DFT results

compound	case	functional	remark	result
non-crystalline MgAl2O4	one Ne atom, at one cell's bottleneck, in a ring of 5 Al and 5 O atoms, centred 1.16 Å from the nearest atom of the undisturbed glass, closest contact Ne to Al 2.15 Å, at the transition state	r2SCAN+rVV10	a learned potential made the glass; bonds of the glass change	highest harmonic frequency of the guest (host atoms fixed) 460 1/cm; harmonic wavenumber ν̃ of the 2nd highest guest mode in a rigid glass matrix 280 1/cm
hydroxylated monoclinic HfO2(001), with 7.6 bridging OH per nm²	C atom (in C3H8HfN; bonded to 3 H and N) of the adsorbed product of the step O-H* + (O)2Hf(NEtMe)2* → (O)3Hf(NEtMe)* + HNEtMe (earlier: Hf(NEtMe)4 binds at O-H and loses NEtMe as HNEtMe, then the grafted group loses NEtMe as HNEtMe to another O-H), coverage 0.95 per nm²	HSE06 ΔSCF on r2SCAN+rVV10 geometries	not checked against measurements; the product may have lower forms	carbon 1s core-electron binding-energy shift relative to C bonded to 3 H and N in gaseous Hf(NEtMe)4, averaged over 4 such atoms 0.15 eV